Simulation summary

non-crystalline In-Ga oxide of metal composition In:Ga = 3:1, O atom (of a hydroxyl; neighbours In at 2.21 Å (which has 5 O), In at 2.24 Å (6 O), In at 2.25 Å (6 O); H at 0.970 Å; 0.97 Å from the defect) at an O vacancy holding two H (charge +2; as one H on metal and a hydroxyl; the missing O was bonded to 3 In and 1 Ga; nearest metals In at 2.1 Å, Ga at 2.2 Å, In at 2.2 Å, In at 2.5 Å and In at 3.4 Å); r2SCAN meta-GGA (remark: such values missed their lab check; a learned potential made the glass); nuclear quadrupole coupling constant C_Q of ¹⁷O: -6.28 MHz; asymmetry parameter of the nuclear quadrupole interaction: 0.41
amorphous In-Ga-Zn-O (In:Ga:Zn = 1:4:1), Zn atom (bonded to 4 O; 2.30 Å from the defect) at an O vacancy (charge +2; the missing O was bonded to 1 In, 1 Ga and 1 Zn; nearest metals Ga at 2.0 Å, Zn at 2.3 Å, In at 2.8 Å, Ga at 3.1 Å and Zn at 3.1 Å); r2SCAN meta-GGA (remark: such values missed their lab check; a learned potential made the glass; includes a lasting rearrangement of the glass); C_Q(⁶⁷Zn): 37.6 MHz; asymmetry parameter of the nuclear quadrupole interaction: 0.83
α-Al₂O₃, C(Al)-La(Al) complex, charge +2, spin 1/2, about C1 symmetry, nucleus: O with 2 Al at 1.83 to 1.85 Å, 1 O at 2.08 Å and 1 La at 2.14 Å, with the most spin; DD-PBE0 on HSE06 geometries; a_iso(¹⁷O): -104 MHz; anisotropic ¹⁷O hyperfine coupling constant b (A∥ = a + 2b): -88.4 MHz; ¹⁷O quadrupolar coupling constant C_Q: -9.46 MHz; N↑ − N↓ in the atom's Voronoi cell: 0.529 electrons
initially bare amorphous HfO₂, with O replaced by 2 Cl at 2.5 per nm², recoil ejection of HfCl from the surface, outward-normal kick to the whole HfCl group incl. shared ligands, 3 Hf-O, 3 Hf-Cl and 1 Cl-Hf bonds to the surface, Hf 3.63 Å below the highest atom, 1.19 nm² cell, 0 K, one trajectory, 19.79 eV recoil; r2SCAN molecular dynamics (remark: may be off, as the trajectory didn't conserve energy well; a learned potential made the glass); net potential-energy increase ΔE_p after 410.27 fs: 11.65 eV; net potential-energy increase ΔE_p after 452.27 fs: 12.73 eV; net potential-energy increase ΔE_p after 506.12 fs: 12.50 eV
substitutional N on the O site near the interface of Al₂O₃ on GaN(0001), Ga-face (0001) GaN/amorphous Al₂O₃ interface 1, 0.8 Å on the a-Al₂O₃ side, bonded to 2 Al + 1 Ga; HISS (remark: one site in one model; the same calculation in HSE06 missed its lab check); defect transition level (+1/0) above E_V of GaN: 1.11 eV; defect transition level (0/-1) above E_V of GaN: 1.85 eV
Ir (space group Fm3̄m, no. 225), vacancy-mediated migration of Y, substituting for Ir, as a complex with a vacant Ir site; r2SCAN meta-GGA (remark: not checked against measurements); 3D migration barrier: 2.49 eV; energy of the highest solute–vacancy exchange transition state above the lowest-energy solute–vacancy pair: 0.86 eV; E_b(solute–vacancy), with E_b > 0 for attraction: 0.46 eV
TiN/o-Hf₀.₅Zr₀.₅O₂/TiN stack in short circuit ((001)-oriented Pca2_1 film, Ti-terminated (111) electrodes), film thickness 10 cation planes, ordered cation arrangement, misfit strain taken up by rock-salt TiN, sharp interfaces, no domain walls, P measured from cubic fluorite; TASK on r2SCAN+rVV10 geometries (remark: the same calculation in r2SCAN+rVV10 missed its lab check; includes any change in the interface's bonding); n-type SBH difference between polarization states (away from minus toward the electrode): 0.61 eV
GaAl7N8 (space group Cm), Sr on Ga's site, an ordered alloy; r2SCAN with HSE06 band edges + a polaron self-interaction correction (remark: the host's gap may be too narrow; this method missed its lab check); (0/-1) CTL above the VBM: 1.73 eV; (0/-1) CTL below the CBM: 3.50 eV